Calculations on an O atom (bonded to 2 In and 1 Ga; 3.93 Å from the defect) at interstitial H (charge +1; as a hydroxyl; nearest metals Ga at 2.4 Å, In at 2.6 Å, Zn at 2.7 Å, Zn at 2.7 Å and Ga at 2.9 Å) in a-InGaZnO4 cooled at a rate of 3 × 10¹² K/s with LAK on r2SCAN geometries (remark: such values missed their lab check; a learned potential made the glass) yield a quadrupole coupling C_Q of ¹⁷O of 4.79 MHz.